Computed values

formula	case	theory	remark	Bader charge of that O [e]
oxygen interstitial (O_i) in low-density amorphous InGaZnO4, density 4.75 g/cc	charge -1, with O bonded to Zn at 1.91 Å, In at 2.20 Å, In at 2.57 Å	DFT (r2SCAN)	a learned potential made the glass; a lower form of another sort isn't counted	-0.87
interstitial O in a non-crystalline In-Ga-Zn mixed oxide (In:Ga:Zn = 2:1:2 by moles of metal)	charge -1, with O bonded to Ga at 1.95 Å, In at 2.12 Å, In at 2.32 Å, In at 2.36 Å	DFT (r2SCAN)	a learned potential made the glass	-1.28
interstitial O in amorphous In-Ga oxide (In:Ga = 1:1)	charge -1, with O bonded to Ga at 2.03 Å, In at 2.15 Å, Ga at 2.15 Å	DFT (r2SCAN)	a learned potential made the glass	-1.00
interstitial O in a non-crystalline In-Ga-Zn mixed oxide (In:Ga:Zn = 2:1:3 by moles of metal)	charge -1, with O bonded to In at 2.11 Å, In at 2.15 Å	DFT (r2SCAN)	a learned potential made the glass	-0.88